Relaxed structures from a DFT study of N on Si's site at the Si core of the basal 30° Shockley partial in SiC (P63mc)

They can include metastable forms and reference structures, such as a clean host or a free molecule. Learned potentials proposed many of the starting structures, and made any amorphous part.

The defect in the perfect supercell (C448NSi447, net moment 1 μB), relaxed in r2SCAN:
896
Lattice="18.6574 -20.1532 -1.5388 18.6574 20.1532 1.5388 0 0 12.3107" pbc="T T T"
Si 17.776 -17.71 -0.025
C 17.779 -15.791 -0.027
Si 15.999 -15.137 -0.013
Si 21.312 -15.141 -0.005
C 15.997 -13.243 -0.007
C 21.318 -13.246 -0.008
Si 14.218 -12.604 -0.005
Si 19.544 -12.608 -0.007
Si 24.876 -12.6 -0.001
C 14.217 -10.707 -0.003
C 19.545 -10.711 -0.004
C 24.877 -10.705 -0.002
Si 10.661 -10.078 -0.001
Si 15.993 -10.082 -0.003
Si 21.322 -10.085 -0.003
Si 26.654 -10.079 -0.001
C 10.661 -8.189 0.001
C 15.993 -8.193 -0.002
C 21.323 -8.195 -0.002
C 26.655 -8.19 -0.001
Si 7.106 -7.556 0.003
Si 12.438 -7.559 0
Si 17.769 -7.562 -0.002
Si 23.1 -7.562 -0.002
Si 28.432 -7.558 -0.001
C 7.106 -5.662 0.004
C 12.438 -5.664 0.001
C 17.769 -5.667 -0.001
C 23.101 -5.666 -0.002
C 28.433 -5.663 -0.002
Si 5.328 -5.036 0.009
Si 10.661 -5.04 0.002
Si 15.992 -5.042 -0.001
Si 21.324 -5.042 -0.002
Si 26.655 -5.04 -0.002
Si 31.988 -5.034 -0.001
C 10.661 -3.151 0.004
C 15.992 -3.152 0
C 21.324 -3.153 -0.002
C 26.656 -3.151 -0.003
C 5.328 -3.148 0.01
C 31.992 -3.146 -0.003
Si 3.549 -2.515 0.019
Si 8.883 -2.52 0.006
Si 14.215 -2.521 0.002
Si 19.547 -2.522 -0.001
Si 24.879 -2.521 -0.002
Si 30.214 -2.518 -0.004
C 3.546 -0.623 0.022
C 8.883 -0.625 0.006
C 14.215 -0.626 0.002
C 19.547 -0.626 0
C 24.879 -0.626 -0.002
C 30.219 -0.623 -0.005
Si 5.324 -0.003 0.012
Si 10.66 -0.002 0.004
Si 15.992 -0.002 0.001
Si 21.324 -0.002 -0.001
C 18.66 -18.281 1.534
Si 20.433 -17.649 1.539
C 20.434 -15.754 1.539
C 15.106 -15.743 1.529
Si 18.658 -15.14 1.524
C 13.327 -13.229 1.534
C 18.654 -13.245 1.528
C 23.986 -13.232 1.537
Si 16.881 -12.605 1.532
Si 22.208 -12.607 1.533
C 11.55 -10.702 1.537
C 16.881 -10.709 1.535
C 22.21 -10.71 1.534
Si 13.327 -10.08 1.536
Si 18.657 -10.084 1.534
Si 23.987 -10.082 1.536
C 7.995 -8.189 1.541
C 13.327 -8.191 1.538
C 18.658 -8.194 1.536
C 23.988 -8.193 1.537
C 29.321 -8.188 1.538
Si 9.772 -7.558 1.54
Si 15.104 -7.561 1.537
Si 20.435 -7.562 1.536
Si 25.765 -7.56 1.537
C 9.773 -5.664 1.541
C 15.104 -5.665 1.538
C 20.435 -5.667 1.537
C 25.766 -5.665 1.537
C 31.099 -5.659 1.537
Si 7.995 -5.039 1.544
Si 13.327 -5.041 1.54
Si 18.658 -5.042 1.537
Si 23.989 -5.042 1.537
Si 29.322 -5.038 1.536
C 7.996 -3.151 1.545
C 13.327 -3.152 1.541
C 18.658 -3.153 1.538
C 23.99 -3.152 1.536
C 29.324 -3.149 1.534
Si 6.218 -2.52 1.549
Si 11.549 -2.52 1.542
Si 16.881 -2.521 1.539
Si 22.213 -2.522 1.537
Si 27.546 -2.52 1.535
Si 32.892 -2.512 1.527
C 6.219 -0.625 1.549
C 11.549 -0.625 1.543
C 16.881 -0.626 1.54
C 22.213 -0.626 1.537
C 27.548 -0.625 1.534
C 32.929 -0.619 1.505
Si 7.995 -0.002 1.545
Si 13.326 -0.002 1.541
Si 18.658 -0.002 1.539
Si 23.99 -0.002 1.536
Si 29.326 0 1.531
Si 34.726 0.017 1.514
C 2.662 1.872 1.543
C 7.995 1.887 1.542
C 13.326 1.887 1.541
C 18.657 1.887 1.539
C 23.988 1.887 1.536
C 29.321 1.888 1.532
C 34.648 1.888 1.527
Si 4.437 2.511 1.541
Si 9.772 2.518 1.542
Si 15.103 2.519 1.54
Si 20.434 2.518 1.538
Si 25.765 2.519 1.535
Si 31.097 2.519 1.53
C 4.437 4.406 1.538
C 9.772 4.413 1.54
C 15.103 4.414 1.54
C 20.434 4.414 1.538
C 25.764 4.413 1.536
C 31.095 4.413 1.532
Si 7.995 5.036 1.54
Si 13.326 5.038 1.54
Si 18.657 5.038 1.539
Si 23.987 5.037 1.537
Si 29.318 5.037 1.534
C 7.996 6.925 1.539
C 13.327 6.927 1.54
C 18.657 6.927 1.54
C 23.987 6.926 1.538
C 29.318 6.926 1.536
Si 11.55 7.558 1.539
Si 16.881 7.559 1.54
Si 22.211 7.558 1.54
Si 27.541 7.557 1.537
C 11.552 9.454 1.539
C 16.881 9.455 1.541
C 22.211 9.453 1.541
C 27.541 9.452 1.539
Si 13.328 10.079 1.54
Si 18.658 10.079 1.542
Si 23.987 10.078 1.54
C 13.33 11.969 1.539
C 18.658 11.968 1.544
C 23.987 11.966 1.541
Si 15.107 12.603 1.541
Si 20.435 12.599 1.545
C 15.109 14.501 1.541
C 20.436 14.493 1.55
Si 16.942 17.684 1.534
Si 2.67 -0.016 1.572
Si 18.664 15.12 1.554
C 18.674 17.009 1.573
C 0.986 -0.695 1.711
Si 17.768 -17.64 3.065
C 17.767 -15.746 3.067
Si 15.992 -15.118 3.068
Si 21.321 -15.123 3.075
C 15.991 -13.23 3.071
C 21.321 -13.234 3.073
Si 14.215 -12.598 3.073
Si 19.544 -12.606 3.069
Si 24.875 -12.599 3.076
C 14.215 -10.703 3.075
C 19.545 -10.709 3.072
C 24.876 -10.704 3.076
Si 10.661 -10.078 3.077
Si 15.992 -10.081 3.074
Si 21.322 -10.084 3.074
Si 26.654 -10.079 3.077
C 10.661 -8.19 3.078
C 15.992 -8.192 3.075
C 21.323 -8.194 3.075
C 26.655 -8.19 3.076
Si 7.108 -7.558 3.081
Si 12.438 -7.559 3.077
Si 17.77 -7.562 3.075
Si 23.1 -7.562 3.076
Si 28.432 -7.557 3.077
C 7.109 -5.664 3.083
C 12.438 -5.664 3.078
C 17.77 -5.666 3.076
C 23.101 -5.666 3.076
C 28.433 -5.662 3.075
Si 5.333 -5.04 3.086
Si 10.661 -5.04 3.08
Si 15.992 -5.041 3.077
Si 21.324 -5.042 3.076
Si 26.656 -5.04 3.075
Si 31.991 -5.033 3.074
C 5.336 -3.153 3.09
C 10.661 -3.151 3.082
C 15.992 -3.152 3.078
C 21.324 -3.153 3.076
C 26.657 -3.151 3.074
C 31.996 -3.143 3.068
Si 3.559 -2.521 3.092
Si 8.884 -2.52 3.084
Si 14.215 -2.521 3.079
Si 19.547 -2.522 3.077
Si 24.879 -2.521 3.075
Si 30.217 -2.518 3.07
C 3.58 -0.629 3.108
C 8.884 -0.625 3.085
C 14.214 -0.626 3.08
C 19.547 -0.626 3.077
C 24.88 -0.626 3.075
C 30.228 -0.623 3.063
C 35.555 -0.622 3.075
Si 0.021 -0.015 3.097
Si 5.341 -0.003 3.095
Si 10.66 -0.002 3.082
Si 15.992 -0.002 3.079
Si 21.324 -0.002 3.076
Si 26.657 -0.001 3.072
Si 32.012 0 3.057
C 5.331 1.886 3.082
C 10.661 1.887 3.081
C 15.992 1.887 3.079
C 21.323 1.887 3.077
C 26.654 1.887 3.073
C 31.989 1.888 3.065
Si 7.106 2.518 3.081
Si 12.438 2.519 3.08
Si 17.769 2.518 3.078
Si 23.1 2.518 3.075
Si 28.431 2.519 3.071
Si 33.764 2.518 3.068
C 7.106 4.412 3.079
C 12.438 4.414 3.079
C 17.769 4.414 3.078
C 23.099 4.413 3.076
C 28.43 4.413 3.072
Si 5.327 5.032 3.077
Si 10.661 5.037 3.079
Si 15.992 5.038 3.079
Si 21.322 5.038 3.077
Si 26.653 5.037 3.074
Si 31.985 5.036 3.069
C 10.662 6.927 3.078
C 15.992 6.927 3.079
C 21.322 6.927 3.078
C 26.653 6.926 3.076
Si 8.884 7.556 3.078
Si 14.216 7.559 3.079
Si 19.546 7.559 3.079
Si 24.876 7.558 3.077
Si 30.207 7.556 3.074
C 8.885 9.451 3.077
C 14.216 9.454 3.079
C 19.546 9.454 3.08
C 24.876 9.453 3.079
Si 10.663 10.076 3.078
Si 15.993 10.079 3.079
Si 21.323 10.077 3.081
Si 26.653 10.076 3.078
C 15.994 11.969 3.079
C 21.323 11.965 3.083
Si 12.441 12.599 3.078
Si 17.77 12.599 3.083
Si 23.101 12.595 3.083
C 17.773 14.494 3.087
C 23.104 14.486 3.086
Si 16.005 15.133 3.073
Si 21.33 15.111 3.089
C 16.015 17.036 3.063
C 21.337 16.988 3.094
Si 19.565 17.638 3.117
C 18.654 -18.264 4.609
Si 20.432 -17.637 4.615
C 15.101 -15.738 4.605
C 20.432 -15.742 4.614
Si 18.655 -15.117 4.606
C 13.325 -13.227 4.611
C 18.656 -13.23 4.61
C 23.987 -13.23 4.615
Si 16.879 -12.598 4.61
Si 22.209 -12.601 4.613
C 11.549 -10.701 4.615
C 16.88 -10.704 4.613
C 22.21 -10.706 4.614
Si 13.326 -10.078 4.614
Si 18.657 -10.082 4.612
Si 23.988 -10.081 4.615
C 7.996 -8.189 4.62
C 13.327 -8.19 4.616
C 18.658 -8.193 4.614
C 23.989 -8.192 4.615
C 29.321 -8.187 4.616
Si 9.773 -7.558 4.618
Si 15.104 -7.56 4.615
Si 20.435 -7.562 4.614
Si 25.766 -7.559 4.615
C 9.773 -5.664 4.62
C 15.104 -5.665 4.616
C 20.435 -5.667 4.615
C 25.767 -5.664 4.614
C 31.101 -5.659 4.614
Si 7.996 -5.04 4.622
Si 13.326 -5.04 4.617
Si 18.658 -5.042 4.615
Si 23.99 -5.041 4.614
Si 29.323 -5.038 4.613
C 7.997 -3.151 4.624
C 13.326 -3.152 4.619
C 18.658 -3.153 4.616
C 23.99 -3.152 4.614
C 29.325 -3.148 4.61
Si 6.221 -2.52 4.628
Si 11.549 -2.52 4.621
Si 16.881 -2.521 4.617
Si 22.213 -2.522 4.615
Si 27.547 -2.52 4.611
Si 32.879 -2.517 4.612
C 6.226 -0.626 4.634
C 11.548 -0.625 4.622
C 16.881 -0.626 4.617
C 22.213 -0.626 4.615
C 27.549 -0.625 4.609
C 32.88 -0.623 4.606
Si 2.669 -0.008 4.633
Si 7.998 -0.002 4.627
Si 13.325 -0.002 4.62
Si 18.658 -0.002 4.616
Si 23.99 -0.002 4.614
Si 29.328 -0.001 4.605
Si 34.656 0 4.605
C 2.665 1.882 4.62
C 7.995 1.888 4.621
C 13.326 1.887 4.619
C 18.657 1.887 4.617
C 23.989 1.887 4.614
C 29.321 1.887 4.608
C 34.649 1.888 4.606
Si 4.441 2.515 4.62
Si 9.772 2.519 4.62
Si 15.103 2.519 4.618
Si 20.434 2.518 4.616
Si 25.765 2.518 4.612
Si 31.096 2.518 4.605
C 4.441 4.41 4.617
C 9.772 4.413 4.618
C 15.103 4.414 4.618
C 20.434 4.413 4.616
C 25.765 4.413 4.613
C 31.096 4.413 4.607
Si 7.995 5.036 4.618
Si 13.326 5.038 4.618
Si 18.657 5.038 4.617
Si 23.988 5.037 4.615
Si 29.318 5.037 4.61
C 7.995 6.925 4.617
C 13.327 6.927 4.618
C 18.657 6.927 4.618
C 23.988 6.926 4.616
C 29.318 6.926 4.613
Si 11.55 7.558 4.617
Si 16.88 7.559 4.618
Si 22.211 7.558 4.617
Si 27.541 7.557 4.615
C 11.551 9.454 4.617
C 16.881 9.454 4.618
C 22.211 9.452 4.619
C 27.541 9.452 4.617
Si 13.328 10.079 4.617
Si 18.658 10.078 4.62
Si 23.988 10.076 4.619
C 13.33 11.969 4.616
C 18.658 11.966 4.622
C 23.989 11.963 4.622
Si 15.108 12.604 4.616
Si 20.436 12.596 4.623
C 15.112 14.503 4.613
C 20.436 14.488 4.626
Si 18.659 15.112 4.631
C 18.658 16.989 4.639
Si 16.894 17.639 4.619
C 0.892 -0.627 4.658
Si 17.759 -17.625 6.134
C 17.763 -15.735 6.144
Si 15.988 -15.112 6.144
C 15.989 -13.225 6.148
C 30.209 -0.624 6.147
C 35.537 -0.622 6.148
Si 26.658 -0.002 6.15
Si 31.984 0.001 6.142
C 31.982 1.889 6.144
Si 28.431 2.518 6.148
Si 33.757 2.522 6.14
C 28.43 4.413 6.149
Si 31.982 5.038 6.147
Si 21.32 -15.119 6.152
C 21.32 -13.232 6.153
Si 14.213 -12.595 6.15
Si 19.544 -12.601 6.15
Si 24.875 -12.599 6.155
C 14.214 -10.701 6.153
C 19.545 -10.706 6.152
C 24.876 -10.704 6.154
Si 10.66 -10.077 6.155
Si 15.992 -10.08 6.152
Si 21.322 -10.083 6.153
Si 26.654 -10.079 6.155
C 10.661 -8.189 6.157
C 15.992 -8.191 6.154
C 21.324 -8.194 6.154
C 26.655 -8.19 6.154
Si 7.107 -7.557 6.159
Si 12.438 -7.558 6.155
Si 17.77 -7.561 6.153
Si 23.1 -7.561 6.154
Si 28.432 -7.557 6.154
C 7.107 -5.663 6.161
C 12.438 -5.664 6.157
C 17.77 -5.666 6.154
C 23.101 -5.666 6.153
C 28.434 -5.662 6.153
Si 5.33 -5.038 6.162
Si 10.661 -5.04 6.159
Si 15.992 -5.041 6.155
Si 21.324 -5.042 6.154
Si 26.656 -5.04 6.153
Si 31.988 -5.036 6.154
C 5.329 -3.15 6.166
C 10.66 -3.151 6.16
C 15.992 -3.152 6.156
C 21.324 -3.153 6.154
C 26.658 -3.151 6.152
C 31.988 -3.147 6.151
Si 3.552 -2.519 6.169
Si 8.882 -2.52 6.163
Si 14.215 -2.521 6.157
Si 19.547 -2.522 6.154
Si 24.88 -2.521 6.152
Si 30.211 -2.518 6.15
C 3.553 -0.625 6.179
C 8.881 -0.625 6.167
C 14.215 -0.626 6.158
C 19.547 -0.626 6.155
C 24.881 -0.626 6.152
Si -0.002 0.001 6.173
Si 5.328 -0.002 6.169
Si 10.659 -0.002 6.162
Si 15.992 -0.002 6.156
Si 21.324 -0.002 6.154
C 5.329 1.886 6.161
C 10.66 1.887 6.159
C 15.992 1.887 6.156
C 21.323 1.887 6.154
C 26.654 1.887 6.15
Si 7.105 2.517 6.159
Si 12.437 2.519 6.158
Si 17.769 2.519 6.156
Si 23.1 2.518 6.153
C 7.106 4.412 6.157
C 12.438 4.414 6.157
C 17.769 4.414 6.156
C 23.099 4.413 6.154
Si 5.329 5.034 6.156
Si 10.66 5.037 6.157
Si 15.992 5.038 6.156
Si 21.322 5.038 6.155
Si 26.653 5.037 6.152
C 10.661 6.926 6.156
C 15.992 6.928 6.157
C 21.322 6.927 6.156
C 26.653 6.926 6.154
Si 8.884 7.556 6.156
Si 14.215 7.559 6.156
Si 19.546 7.559 6.157
Si 24.876 7.557 6.155
Si 30.206 7.557 6.152
C 8.885 9.451 6.155
C 14.216 9.454 6.156
C 19.545 9.454 6.159
C 24.876 9.452 6.158
Si 10.662 10.077 6.155
Si 15.992 10.079 6.157
Si 21.323 10.077 6.159
Si 26.653 10.076 6.157
C 15.992 11.969 6.157
C 21.323 11.964 6.161
Si 12.441 12.599 6.155
Si 17.77 12.597 6.162
Si 23.1 12.596 6.16
C 17.77 14.488 6.168
C 23.101 14.49 6.163
Si 15.997 15.119 6.158
Si 21.324 15.115 6.164
C 15.997 17.007 6.155
C 21.325 17.002 6.169
Si 19.548 17.634 6.171
C 18.644 -18.252 7.667
Si 20.426 -17.636 7.689
C 15.099 -15.734 7.682
C 20.429 -15.745 7.689
Si 18.654 -15.122 7.686
C 13.324 -13.226 7.689
C 18.654 -13.233 7.689
C 23.986 -13.231 7.694
Si 16.879 -12.599 7.688
Si 22.208 -12.606 7.694
C 11.549 -10.701 7.693
C 16.88 -10.705 7.691
C 22.21 -10.709 7.693
Si 13.326 -10.078 7.692
Si 18.657 -10.082 7.691
Si 23.987 -10.082 7.693
C 7.995 -8.188 7.698
C 13.327 -8.19 7.694
C 18.658 -8.193 7.692
C 23.988 -8.192 7.693
C 29.321 -8.187 7.694
Si 9.772 -7.557 7.696
Si 15.104 -7.56 7.693
Si 20.435 -7.562 7.692
Si 25.766 -7.56 7.693
C 9.771 -5.662 7.698
C 15.104 -5.665 7.694
C 20.435 -5.666 7.693
C 25.767 -5.664 7.692
C 31.1 -5.659 7.694
Si 7.993 -5.038 7.7
Si 13.327 -5.04 7.695
Si 18.658 -5.042 7.693
Si 23.99 -5.041 7.692
Si 29.322 -5.038 7.693
C 13.326 -3.151 7.696
C 18.658 -3.153 7.693
C 23.991 -3.152 7.691
C 7.991 -3.149 7.702
C 29.324 -3.149 7.691
Si 6.212 -2.518 7.707
Si 11.549 -2.52 7.698
Si 16.881 -2.521 7.694
Si 22.213 -2.521 7.692
Si 27.546 -2.52 7.691
Si 32.874 -2.516 7.69
C 0.882 -0.62 7.724
C 6.203 -0.624 7.716
C 11.549 -0.625 7.699
C 16.881 -0.626 7.695
C 22.213 -0.626 7.692
C 27.546 -0.625 7.69
C 32.868 -0.621 7.682
Si 2.655 0.001 7.713
Si 7.987 -0.002 7.706
Si 13.326 -0.002 7.697
Si 18.658 -0.002 7.694
Si 23.991 -0.002 7.691
Si 29.322 -0.001 7.688
Si 34.639 0.007 7.672
C 2.661 1.888 7.696
C 7.992 1.887 7.699
C 13.326 1.887 7.696
C 18.658 1.887 7.694
C 23.989 1.887 7.691
C 29.317 1.888 7.687
C 34.641 1.895 7.677
Si 4.438 2.517 7.698
Si 9.77 2.518 7.698
Si 15.103 2.519 7.695
Si 20.434 2.518 7.693
Si 25.766 2.518 7.69
Si 31.092 2.52 7.683
C 4.439 4.411 7.695
C 9.771 4.413 7.696
C 15.103 4.414 7.695
C 20.434 4.414 7.694
C 25.765 4.413 7.691
C 31.093 4.414 7.686
Si 7.994 5.035 7.696
Si 13.326 5.038 7.696
Si 18.657 5.038 7.695
Si 23.988 5.037 7.693
Si 29.317 5.038 7.688
C 7.995 6.925 7.695
C 13.327 6.927 7.695
C 18.657 6.928 7.696
C 23.988 6.926 7.694
C 29.317 6.926 7.691
Si 11.55 7.558 7.695
Si 16.88 7.56 7.696
Si 22.211 7.558 7.696
Si 27.541 7.557 7.693
C 11.551 9.453 7.694
C 16.88 9.455 7.696
C 22.211 9.453 7.698
C 27.541 9.452 7.695
Si 13.327 10.078 7.695
Si 18.657 10.079 7.698
Si 23.987 10.077 7.697
C 13.328 11.968 7.695
C 18.658 11.967 7.701
C 23.987 11.965 7.699
Si 15.105 12.6 7.696
Si 20.434 12.598 7.7
C 15.107 14.495 7.697
C 20.435 14.492 7.703
Si 18.659 15.118 7.705
C 18.658 17.005 7.712
Si 16.883 17.637 7.695
Si 17.749 -17.648 9.198
C 17.766 -15.754 9.226
Si 15.988 -15.121 9.224
Si 21.312 -15.138 9.235
C 15.991 -13.232 9.226
C 21.317 -13.244 9.235
Si 14.214 -12.598 9.228
Si 19.544 -12.605 9.229
Si 24.875 -12.6 9.233
C 14.215 -10.704 9.23
C 19.545 -10.709 9.23
C 24.877 -10.705 9.232
Si 10.661 -10.077 9.233
Si 15.992 -10.081 9.23
Si 21.322 -10.084 9.231
Si 26.654 -10.079 9.232
C 10.661 -8.189 9.234
C 15.992 -8.192 9.232
C 21.323 -8.194 9.231
C 26.655 -8.19 9.232
Si 7.105 -7.555 9.237
Si 12.438 -7.559 9.233
Si 17.77 -7.562 9.231
Si 23.1 -7.561 9.231
Si 28.432 -7.557 9.232
C 7.103 -5.66 9.239
C 12.438 -5.664 9.234
C 17.77 -5.666 9.232
C 23.101 -5.666 9.231
C 28.433 -5.662 9.232
Si 5.325 -5.034 9.241
Si 10.66 -5.039 9.236
Si 15.993 -5.041 9.233
Si 21.324 -5.042 9.231
Si 26.655 -5.04 9.231
Si 31.988 -5.034 9.234
C 10.66 -3.151 9.237
C 15.993 -3.152 9.233
C 21.324 -3.153 9.231
C 26.657 -3.151 9.23
C 5.319 -3.144 9.245
C 31.991 -3.145 9.233
Si 8.882 -2.519 9.24
Si 14.215 -2.521 9.235
Si 19.547 -2.522 9.232
Si 24.879 -2.521 9.231
Si 30.212 -2.518 9.231
C 8.881 -0.625 9.241
C 14.216 -0.625 9.235
C 19.547 -0.626 9.232
C 24.879 -0.626 9.231
C 30.213 -0.623 9.229
C 35.521 -0.611 9.204
Si 10.659 -0.002 9.238
Si 15.992 -0.002 9.234
Si 21.324 -0.002 9.232
Si 26.656 -0.002 9.229
Si 31.989 0.003 9.224
Si 37.28 0.026 9.232
C 5.322 1.886 9.24
C 10.66 1.887 9.236
C 15.992 1.887 9.234
C 21.323 1.887 9.232
C 26.654 1.887 9.229
C 31.979 1.89 9.221
Si 7.102 2.516 9.238
Si 12.437 2.519 9.235
Si 17.769 2.519 9.233
Si 23.1 2.518 9.231
Si 28.43 2.519 9.227
Si 33.749 2.529 9.211
C 7.104 4.411 9.235
C 12.438 4.414 9.235
C 17.769 4.414 9.234
C 23.099 4.413 9.232
C 28.43 4.414 9.228
Si 5.326 5.034 9.235
Si 10.66 5.037 9.235
Si 15.992 5.038 9.234
Si 21.322 5.038 9.233
Si 26.652 5.037 9.23
Si 31.98 5.04 9.225
C 10.661 6.926 9.234
C 15.992 6.928 9.234
C 21.322 6.927 9.234
C 26.652 6.926 9.232
Si 8.884 7.556 9.233
Si 14.216 7.559 9.234
Si 19.546 7.559 9.235
Si 24.876 7.558 9.233
Si 30.205 7.558 9.23
C 8.885 9.451 9.232
C 14.216 9.455 9.234
C 19.546 9.454 9.237
C 24.876 9.453 9.236
Si 10.662 10.077 9.233
Si 15.993 10.081 9.235
Si 21.322 10.079 9.237
Si 26.652 10.077 9.235
C 15.994 11.971 9.237
C 21.322 11.968 9.24
Si 12.441 12.599 9.233
Si 17.771 12.603 9.241
Si 23.099 12.599 9.238
C 17.772 14.501 9.247
C 23.098 14.493 9.24
Si 15.995 15.121 9.237
Si 21.321 15.119 9.242
C 15.993 17.008 9.233
C 21.319 17.006 9.247
Si 3.537 -2.512 9.252
C 3.501 -0.62 9.275
Si 5.304 -0.001 9.258
Si 19.544 17.64 9.252
C 18.61 -18.463 10.692
Si 34.66 0.026 10.736
C 34.632 1.902 10.744
Si 20.411 -17.711 10.769
C 20.407 -15.792 10.769
C 15.1 -15.743 10.761
Si 18.652 -15.133 10.761
C 13.327 -13.229 10.767
C 18.655 -13.242 10.766
C 23.987 -13.232 10.771
Si 16.881 -12.605 10.766
Si 22.208 -12.607 10.77
C 11.55 -10.702 10.771
C 16.881 -10.709 10.768
C 22.21 -10.71 10.769
Si 13.327 -10.08 10.77
Si 18.657 -10.084 10.769
Si 23.987 -10.082 10.77
C 7.995 -8.188 10.774
C 13.327 -8.191 10.771
C 18.658 -8.194 10.77
C 23.988 -8.193 10.77
C 29.321 -8.188 10.771
Si 9.772 -7.557 10.773
Si 15.104 -7.561 10.771
Si 20.435 -7.562 10.77
Si 25.766 -7.56 10.77
C 9.771 -5.663 10.774
C 15.104 -5.665 10.771
C 20.435 -5.667 10.77
C 25.766 -5.665 10.77
C 31.099 -5.659 10.772
Si 7.994 -5.038 10.777
Si 13.327 -5.041 10.773
Si 18.658 -5.042 10.771
Si 23.989 -5.042 10.77
Si 29.322 -5.038 10.77
C 13.326 -3.152 10.774
C 18.658 -3.153 10.771
C 23.99 -3.152 10.769
C 7.993 -3.149 10.778
C 29.323 -3.149 10.769
Si 6.214 -2.518 10.782
Si 11.549 -2.52 10.775
Si 16.881 -2.521 10.772
Si 22.213 -2.521 10.77
Si 27.545 -2.52 10.769
Si 32.884 -2.512 10.772
C 6.211 -0.625 10.784
C 11.549 -0.625 10.776
C 16.881 -0.626 10.773
C 22.213 -0.626 10.77
C 27.547 -0.625 10.769
C 32.889 -0.619 10.768
Si 2.609 0.016 10.834
Si 7.991 -0.002 10.779
Si 13.326 -0.002 10.774
Si 18.658 -0.002 10.772
Si 23.99 -0.002 10.77
Si 29.324 0 10.768
C 2.659 1.887 10.77
C 7.993 1.887 10.776
C 13.326 1.887 10.774
C 18.658 1.887 10.772
C 23.989 1.887 10.77
C 29.319 1.888 10.766
Si 4.438 2.515 10.778
Si 9.771 2.518 10.775
Si 15.103 2.519 10.773
Si 20.434 2.518 10.771
Si 25.765 2.518 10.768
Si 31.094 2.521 10.763
C 4.436 4.408 10.774
C 9.771 4.413 10.774
C 15.103 4.414 10.773
C 20.434 4.414 10.771
C 25.765 4.413 10.769
C 31.094 4.414 10.764
Si 7.994 5.035 10.774
Si 13.326 5.038 10.773
Si 18.657 5.038 10.772
Si 23.988 5.037 10.77
Si 29.317 5.038 10.767
C 7.995 6.924 10.772
C 13.327 6.927 10.773
C 18.657 6.928 10.773
C 23.987 6.926 10.772
C 29.318 6.926 10.769
Si 11.55 7.558 10.773
Si 16.881 7.56 10.773
Si 22.211 7.559 10.773
Si 27.541 7.558 10.771
C 11.551 9.454 10.772
C 16.881 9.456 10.774
C 22.211 9.454 10.775
C 27.541 9.452 10.773
Si 13.329 10.079 10.773
Si 18.658 10.08 10.775
Si 23.987 10.079 10.775
C 13.33 11.969 10.773
C 18.658 11.97 10.778
C 23.986 11.968 10.777
Si 15.107 12.604 10.776
Si 20.433 12.603 10.779
C 15.11 14.502 10.78
C 20.432 14.501 10.782
Si 18.659 15.133 10.788
C 18.657 17.032 10.8
Si 16.878 17.649 10.768
C 0.728 -0.51 10.892
N 37.162 0.114 12.051
C 35.715 -0.51 12.228
Si 26.657 -0.001 12.307
Si 31.998 0.004 12.301
C 5.327 1.885 12.315
C 10.66 1.887 12.313
C 15.992 1.887 12.311
C 21.323 1.887 12.31
C 26.654 1.887 12.307
C 31.985 1.89 12.301
Si 7.105 2.517 12.315
Si 12.437 2.519 12.312
Si 17.769 2.519 12.311
Si 23.1 2.518 12.309
Si 28.43 2.519 12.305
Si 33.759 2.519 12.296
C 7.105 4.411 12.312
C 12.438 4.414 12.312
C 17.769 4.414 12.311
C 23.099 4.413 12.309
C 28.43 4.414 12.306
Si 5.327 5.032 12.312
Si 10.661 5.037 12.312
Si 15.992 5.038 12.312
Si 21.322 5.038 12.31
Si 26.652 5.037 12.308
Si 31.982 5.037 12.303
C 10.662 6.926 12.311
C 15.992 6.928 12.312
C 21.322 6.927 12.311
C 26.653 6.926 12.309
Si 8.884 7.556 12.311
Si 14.216 7.559 12.312
Si 19.546 7.559 12.312
Si 24.876 7.558 12.31
Si 30.207 7.557 12.308
C 8.886 9.451 12.31
C 14.217 9.455 12.312
C 19.546 9.454 12.314
C 24.876 9.453 12.312
Si 10.663 10.076 12.31
Si 15.993 10.081 12.313
Si 21.322 10.079 12.314
Si 26.653 10.077 12.312
C 15.995 11.971 12.314
C 21.322 11.968 12.316
Si 12.441 12.599 12.311
Si 17.771 12.604 12.317
Si 23.095 12.603 12.316
C 17.773 14.502 12.323
C 23.091 14.502 12.319
Si 16.001 15.133 12.319
Si 21.31 15.133 12.323
C 16.01 17.033 12.322
C 21.298 17.036 12.329
Si 19.51 17.684 12.366
